Calculated properties

## amorphous form of InGaZnO4, Ga atom (with a share of the trapped electrons; neighbours O at 1.88, 1.91 and 1.93 Å; nearest metal Ga at 2.70 Å; 3.1 Å from the defect) at interstitial H (charge -1; as a hydroxyl; nearest metals Zn at 2.6 Å, Zn at 2.7 Å, In at 2.7 Å, Ga at 3.1 Å and Ga at 3.3 Å)
LAK on r2SCAN geometries results
remark: such values missed their lab check; a learned potential made the glass; metals trap two of the electrons, and in HSE06 such forms are almost never as stable as charge +1; includes a lasting rearrangement of the glass; the sign means little, as η is near 1
quadrupole coupling C_Q of ⁷¹Ga: -23.4 MHz
field-gradient asymmetry η: 0.88